Task: estimate the MACE-MPA-0 (machine-learned potential) result for Ba2Zn2As2O in I4/mmm.
Answer: bulk modulus 33 GPa

Task: estimate the PBEsol result for Ga2AlPN2 in Imm2.
Answer: bulk modulus 140 GPa

Task: estimate the PET-OMat-S (machine-learned potential) result for Sc2LuAlO6 in R-3.
Answer: bulk modulus 149 GPa

Task: estimate the PBEsol result for RbLi2InBr4Cl2 in P-1.
Answer: bulk modulus 14 GPa

Task: estimate the HSE12s result for Hf2Zr2C in P-3m1.
Answer: bulk modulus 123 GPa

Task: estimate the Stillinger-Weber (force field) result for CdHgZn5Te7 in R3m.
Answer: bulk modulus 50 GPa

Task: estimate the PBEsol result for Nb2MoCo in P4/mmm.
Answer: bulk modulus 201 GPa

Q: What does PBEsol give for HfTiAl4 in F-43m?
A: The bulk modulus is 121 GPa.

Q: What does SevenNet-l3i5 (machine-learned potential) give for Sr3MgO in Pm-3m?
A: The bulk modulus is 31 GPa.

Task: estimate the PBEsol result for NaBe4As3 in R-3m.
Answer: bulk modulus 61 GPa

Q: What does PET-MAD-S 1.6 (machine-learned potential) give for Cs2AsF5 in I4mm?
A: The bulk modulus is 18 GPa.

Task: estimate the SevenNet-0 (machine-learned potential) result for PdNi2ZnCd2 in I4mm.
Answer: bulk modulus 124 GPa

Task: estimate the rVV10 result for Li2Bi2O2SSe in P4mm.
Answer: bulk modulus 65 GPa

Task: estimate the HSE12s result for NiAgAl2 in Fm-3m.
Answer: bulk modulus 135 GPa

Q: What does SevenNet-l3i5 (machine-learned potential) give for Zn6SnO8 in Fm-3m?
A: The bulk modulus is 139 GPa.

Task: estimate the HSEsol result for CaAg2Sn3 in P6/mmm.
Answer: bulk modulus 60 GPa

Task: estimate the PBEsol result for Cs2ZnO2 in Ibam.
Answer: bulk modulus 27 GPa

Q: What does MACE-MPA-0 (machine-learned potential) give for MgCu2SiSeTe3 in Cm?
A: The bulk modulus is 48 GPa.

Q: What does HSE06+D3(BJ) give for Au4Se4BrCl3 in P1?
A: The bulk modulus is 25 GPa.

Task: estimate the PBEsol result for Hg2Mg3S2Te3 in Imm2.
Answer: bulk modulus 44 GPa

Task: estimate the PBEsol result for Ga2Al5As5Sb2 in R3m.
Answer: bulk modulus 65 GPa

Q: What does PET-OMat-S (machine-learned potential) give for Ni2GaSi in P4/mmm?
A: The bulk modulus is 156 GPa.

Q: What does PBEsol give for HfTiCu in I4mm?
A: The bulk modulus is 133 GPa.

Q: What does PET-MAD-S 1.6 (machine-learned potential) give for Ta2Pd in I4/mcm?
A: The bulk modulus is 195 GPa.

Q: What does PBEsol give for Rb3La3S3Te2Se in Cm?
A: The bulk modulus is 34 GPa.

Q: What does MACE-MPA-0 (machine-learned potential) give for BaZn2O3 in Immm?
A: The bulk modulus is 105 GPa.

Q: What does PBEsol give for NiPtPd8Bi2 in C2/m?
A: The bulk modulus is 175 GPa.

Q: What does PET-OMat-S (machine-learned potential) give for PbSi4C in Imm2?
A: The bulk modulus is 81 GPa.

Q: What does PBEsol give for Be2Hg2Zn3Te7 in R3m?
A: The bulk modulus is 49 GPa.

Task: estimate the PBEsol result for La2CN2O2 in P-3m1.
Answer: bulk modulus 107 GPa

Q: What does PBE0 give for Ag2Cu2TiSe4 in I-42m?
A: The bulk modulus is 48 GPa.

Q: What does MACE-MPA-0 (machine-learned potential) give for AuPd3In2 in Amm2?
A: The bulk modulus is 110 GPa.